Q: What does PBEsol give for CdZn3S2Se2 (Cmm2) (+2.4% biaxial strain in the (100) plane)?
A: The hole mass (harmonic mean over directions) is 0.263 m_e, the energy relative to the unstrained cell is 8.814 meV/atom and the mean in-plane stress, positive in tension is 2.770 GPa.

Task: estimate the PBE result for ordered In0.5Ga1.5BN3 (P3m1, trigonal).
Answer: mean electron effective mass 0.33 m_e

Q: What does PET-OMat-S (machine-learned potential) give for the Zn-Pb-Bi compound Zn2PbBi (Pm, monoclinic) (remark: doubtful)?
A: The formation energy is 0.12 eV/atom.

Q: What does PET-OMAD-S (machine-learned potential) give for Ru5NiGe3Si3 (Imm2) (+2.4% uniaxial strain along [010])?
A: The volume is 12.9 Å³/atom.

Q: What does PBE give for Al3 As2 P1 (Cc, monoclinic) (remark: doubtful: it includes the strain energy of another functional's geometry)?
A: The energy relative to the Imm2 order is -0.479 meV/atom.

Task: estimate the LDA result for the Ru-Ni-Pt-Al compound Ru3NiPt2Al6 (Cmmm, orthorhombic).
Answer: density of states within about 0.4 eV of the Fermi level 0.294 states/eV per atom

Task: estimate the PBE result for the titanium cobalt silicide TiCoSi (P-62m, hexagonal) (biaxially strained by -0.5% in the (0001) plane).
Answer: strain normal to the (0001) plane 0.467 %

Q: What does WC give for hcp elemental silver?
A: The density of states within about 0.2 eV of the Fermi level is 0.294 states/eV per atom and the mean Fermi velocity is 12.91 10⁵ m/s.

Q: What does r2SCAN give for B1 Hf4 N1 Ru2 (P-3m1, trigonal) (remark: doubtful: it includes the strain energy of another functional's geometry)?
A: The formation energy is -0.73 eV/atom.

Q: What does PBEsol give for the hafnium titanium nitride HfTi6N7 (I4/mmm, tetragonal) (biaxially strained by -2% in the (001) plane)?
A: The volume is 9.4 Å³/atom.

Task: estimate the MACE-MPA-0 (machine-learned potential) result for the indium gallium antimonide In2GaSb3 (P-3m1, trigonal).
Answer: volume 27.0 Å³/atom

Task: estimate the LDA result for ordered Ba0.5Sr0.5TiO3 (Amm2, orthorhombic) (+0.75% uniaxial strain parallel to [001]) (remark: doubtful).
Answer: hole mass (harmonic mean over directions) 1.211 m_e

Task: estimate the LDA result for the lead mercury sulfide PbHgS2 (Amm2, orthorhombic) (remark: doubtful: it includes the strain energy of another functional's geometry).
Answer: formation energy -0.26 eV/atom

Task: estimate the r²SCAN+rVV10 result for W2Mo2Se7Te (Cm) (-0.75% biaxial strain in the (100) plane).
Answer: volume 21.1 Å³/atom

Q: What does r2SCAN give for Ge2 Pb1 Si1 (P2, monoclinic) (fixed SnSiGe2 cell)?
A: The density of states within about 0.2 eV of the Fermi level is 0.364 states/eV per atom and the mean Fermi velocity is 10.71 10⁵ m/s.

Q: What does PBEsol give for Hg4S3Te (P3m1)?
A: The elastic constant C44 is 10.97 GPa, the Poisson's ratio (Hill average) is 0.381, the longitudinal speed of sound in a polycrystal is 3.037 km/s, the transverse speed of sound in a polycrystal is 1.330 km/s and the elastic Debye temperature is 147.8 K.